{"compound": "NiPtFe2", "space_group": "P4/mmm", "system": "1 + 1 superlattice", "method": "DFT-PBE", "total magnetic moment per atom [Bohr magnetons per atom]": 1.6}